Simulation summary

At the DFT-r2SCAN level, an In-on-Ge substitution in rhombohedral GeSi11 (space group R3, no. 146) (1 of 4 replaced) shows an a-axis length of 6.676 Å, a c of 19.14 Å, an average distance from the dopant site to its 4 nearest neighbors of 2.532 Å and a relative variation of the volume per atom of 0.920 %. At the DFT-HSE06 level, half-Heusler NiTiGe shows a volume per atom of 14.7 Å³/atom. At the DFT-r2SCAN level, a Si-on-Ga substitution in rhombohedral GaPt3Sc4 (space group R-3m, no. 166) (1 of 4 replaced) shows an a-axis length of 4.658 Å, a c of 22.94 Å, an average distance from the dopant site to its 14 nearest neighbors of 3.026 Å and a relative variation of the volume per atom of -0.254 %. At the DFT-HSE06 level, the monoclinic SnPbCa2O6(010) surface (space group P21/c, no. 14) (8.7 Å thin film) shows a calculated electronic band gap of 2.37 eV. At the DFT-PBEsol level, the (110) surface of Mg8La (space group I4/mmm) (20.3 Å film) shows a density of electronic states g(E) within roughly 0.2 eV on either side of the Fermi level of 0.553 states/eV per atom. According to DFT-PBEsol, a neutral Te vacancy defect in tetragonal Cs2TeCl4I2 (space group I4/mmm, no. 139) (calculated in a cell of 36 atoms) has a total spin moment ms of the cell of 4 Bohr magnetons and a largest atomic spin magnetic moment of 0.707 Bohr magnetons. At the DFT-r2SCAN level, the (010) surface of BaAg5Zn2 (space group Immm) (7.6 Å film) shows a surface energy σ of 0.79 J/m². At the N12 level, the trigonal PbGeTeO6(11-20) surface (space group P312, no. 149) (7.7 Å thin film) shows an E_vac − E_VBM of 7.04 eV. At the OFR2 level, the (101) surface of SrRu2Ge2 (space group I4/mmm) (7.9 Å film) shows a density of electronic states g(E) within roughly 0.2 eV on either side of the Fermi level of 0.746 states/eV per atom. According to DFT (LDA), triclinic Y8Si3Ge5O28 (space group P1, no. 1) has an average electron effective mass of 0.50 m₀. According to DFT (LDA), a (100) film of GaIr2Ta (thickness ≈ 8 Å, indexed as {110} in the underlying tetragonal cell) has a workfunction of 4.81 eV. According to DFT-r2SCAN, monoclinic Sn2Ge11Si3 (space group Pm, no. 6) has an a-axis length of 7.046 Å, a cell length b of 4.059 Å, a c of 13.47 Å and a conventional unit-cell parameter β of 99.92 deg. At the PBEsol+DMFT level, neutral antisite Ni on the S sublattice in triclinic NiAgSO4F (space group P-1, no. 2) (calculated in a cell of 32 atoms) shows a maximum dynamically screened moment of a d shell in the paramagnetic state of 1.865 Bohr magnetons and a highest instantaneous on-site magnetic moment of the d electrons of 1.903 Bohr magnetons. According to DFT-r2SCAN, the orthorhombic Cd2MgS2Se(100) surface (space group Imm2, no. 44) (4.1 Å thin film) has an electron affinity (EA) of 3.51 eV. According to DFT-r2SCAN, the tetragonal Al3IrFe2(110) surface (space group P4/mmm, no. 123) (4.1 Å thin film) has a spin polarization P close to the Fermi level of 2.47 % and a largest atomic spin magnetic moment of 2.760 Bohr magnetons. At the DFT-HSE06 level, a Sb-on-Hf substitution in hexagonal Hf2S (space group P63/mmc, no. 194) (1 of 16 replaced) shows a density of electronic states g(E) within roughly 0.4 eV on either side of the Fermi level of 0.332 states/eV per atom. According to MACE-MPA-0+D3(BJ) (machine-learned potential), the monoclinic Al2NP(010) surface (space group Cm, no. 8) (3.5 Å thin film) has a surface energy σ of 1.14 J/m². According to r²SCAN+D3(BJ), tetragonal CsO4Br (space group I41/amd, no. 141) has a formation enthalpy of -0.52 eV atom⁻¹. At the DFT-r2SCAN level, Ti2Mn2Ir2ZnAl (space group P-4m2) (remark: doubtful) shows an a-axis length of 4.292 Å and a c of 6.230 Å. At the vdW-DF-C09 level, the trigonal Ni2Co3Rh(11-20) surface (space group P3m1, no. 156) (6.3 Å thin film) (remark: doubtful: it includes the strain energy of another functional's geometry) shows a surface energy σ of 3.19 J/m². At the DFT-PBEsol level, a neutral H self-interstitial in hexagonal LiF2H (space group P63/mmc, no. 194) (relative to the pure elements, supercell of 32 atoms) shows a defect formation enthalpy ΔHf of 2.96 eV. According to DFT-r2SCAN, the monoclinic ZnCaBa(110) surface (space group C2/m, no. 12) (8.5 Å thin film) has a density of electronic states g(E) within roughly 0.2 eV on either side of the Fermi level of 0.905 states/eV per atom. According to DFT-r2SCAN, a neutral In vacancy defect in orthorhombic InScY2N4 (space group Cmmm, no. 65) (relative to the pure elements, supercell of 32 atoms) has a defect formation enthalpy ΔHf of 4.66 eV. According to BEEF-vdW, the tetragonal W5Ta4(101) surface (space group I4/mmm, no. 139) (12.1 Å thin film) has a workfunction of 4.17 eV.